First-principles data

Compound & Symmetry & Method & Result \\
\hline
W$_{2}$SrBaO$_{8}$ & I$\bar{4}$ & r2SCAN+rVV10 & direction-averaged hole mass m$_{h}$ (harmonic mean) 2.615 m0; mixing energy relative to BaWO$_{4}$ and SrWO$_{4}$ in the I41/a structure 10.25 meV atom⁻¹ \\
VTa$_{3}$O$_{10}$ & P1 & r²SCAN & direction-averaged hole mass m$_{h}$ (harmonic mean) 4.023 m0; ω$_{max}$(Γ) of the simulation cell 961.3 cm^-1; mixing energy relative to Ta$_{2}$O$_{5}$ and V$_{2}$O$_{5}$ in the C2/c structure 18.25 meV atom⁻¹ \\